Computed values

1. Li2C2O4 [C2/m]: r2SCAN meta-GGA ρ 2.05 g/cm^3, energy relative to the most stable decomposition products 71 meV per atom, cohesive energy per atom 5.42 eV/atom
2. tetragonal CsNaWS$_4$ [I$\bar{4}$, tetragonal]: r²SCAN+rVV10 ρ 3.60 g/cm^3, energy relative to the most stable decomposition products 57 meV per atom, cohesive energy per atom 4.27 eV/atom
3. RbNdO2 [R-3m]: r2SCAN meta-GGA ρ 5.75 g/cm^3, energy relative to the most stable decomposition products -109 meV per atom
4. TlSc(SO4)2 [P-3m1]: r2SCAN meta-GGA ρ 3.84 g/cm^3, energy relative to the most stable decomposition products 9 meV per atom, cohesive energy per atom 4.90 eV/atom
5. LaGa2 [P6/mmm]: r2SCAN meta-GGA ρ 6.44 g/cm^3, cohesive energy per atom 4.02 eV/atom, DOS at the Fermi level 0.45 per eV per atom
6. cubic Ba$_2$CdPb [Fm$\bar{3}$m, cubic]: r²SCAN+rVV10 ρ 6.55 g/cm^3, energy relative to the most stable decomposition products 7 meV per atom, cohesive energy per atom 2.83 eV/atom, DOS at the Fermi level 0.11 per eV per atom
7. orthorhombic RbOH·4H$_2$O [Cmm2, orthorhombic]: r²SCAN+rVV10 ρ 2.40 g/cm^3, energy relative to the most stable decomposition products 31 meV per atom, cohesive energy per atom 3.56 eV/atom
8. orthorhombic Pt$_2$RhGe [Fmmm, orthorhombic]: r2SCAN meta-GGA ρ 15.90 g/cm^3, energy relative to the most stable decomposition products -6 meV per atom, cohesive energy per atom 5.51 eV/atom, DOS at the Fermi level 0.86 per eV per atom
9. cubic Mn$_2$CrO$_4$ [Fd$\bar{3}$m, cubic]: r2SCAN meta-GGA ρ 4.89 g/cm^3, cohesive energy per atom 5.04 eV/atom, DOS at the Fermi level 0.014 per eV per atom
10. orthorhombic Cs$_3$TaSnAs$_4$ [Cmc2$_1$, orthorhombic]: r2SCAN meta-GGA ρ 4.57 g/cm^3, energy relative to the most stable decomposition products 54 meV per atom, cohesive energy per atom 3.29 eV/atom
11. tetragonal MnRu$_2$O$_6$ [P4$_2$/mnm, tetragonal]: r²SCAN+U ρ 6.32 g/cm^3, energy relative to the most stable decomposition products 9 meV per atom, DOS at the Fermi level 0.56 per eV per atom
12. monoclinic Pb$_5$S$_4$Br$_2$ [C2/m, monoclinic]: r²SCAN+rVV10 ρ 6.79 g/cm^3, energy relative to the most stable decomposition products 28 meV per atom, cohesive energy per atom 3.55 eV/atom